Simulation summary

According to rev-vdW-DF2, CH$_{3}$C(CH$_{3}$)NCCH$_{2}$ adsorbed on the (111) facet of NiSi$_{2}$ with Si as the terminating layer has a shortest C–Si bond length between adsorbate and surface of 1.94 angstrom, a shortest C–Ni bond length between adsorbate and surface of 2.04 angstrom, a shortest N–Si bond length between adsorbate and surface of 1.89 angstrom, a longest carbon-carbon bond length in the adsorbate of 1.52 angstrom and a longest intra-adsorbate C-N bond length of 1.46 angstrom.
At the rev-vdW-DF2 level, CH$_{3}$CHO adsorbed on the Co/Si-terminated CoSi$_{2}$(110) surface shows a shortest C–Si bond length between adsorbate and surface of 1.96 angstrom, a shortest O–Si bond length between adsorbate and surface of 1.67 angstrom, a longest intra-adsorbate C-H bond length of 1.11 angstrom, a d_C–C of the adsorbed species of 1.52 angstrom and a C–O bond distance in the adsorbate of 1.44 angstrom.
According to rev-vdW-DF2, NiCp2 adsorbed on Ni/Si-terminated NiSi(111) has a shortest C–Si bond length between adsorbate and surface of 1.95 angstrom, a longest intra-adsorbate Ni-C bond length of 2.15 angstrom and a longest carbon-carbon bond length in the adsorbate of 1.56 angstrom.
At the rev-vdW-DF2 level, CNH adsorbed on Si-terminated C54-TiSi2(111) (remark: the surface itself rearranges) shows a shortest C–Si bond length between adsorbate and surface of 1.91 angstrom, a shortest C–Ti bond length between adsorbate and surface of 2.19 angstrom, a shortest N–Si bond length between adsorbate and surface of 1.83 angstrom, a shortest N–Ti bond length between adsorbate and surface of 2.22 angstrom, a C–N bond distance in the adsorbate of 1.42 angstrom and a N–H bond distance in the adsorbate of 1.02 angstrom.
At the rev-vdW-DF2 level, adsorbed CH$_{2}$CHC on Si-terminated tetragonal MoSi$_{2}$(112) shows a shortest C–Si bond length between adsorbate and surface of 1.87 angstrom, a shortest C–Mo bond length between adsorbate and surface of 2.30 angstrom, a longest carbon-carbon bond length in the adsorbate of 1.51 angstrom and a C–H bond distance in the adsorbate of 1.10 angstrom.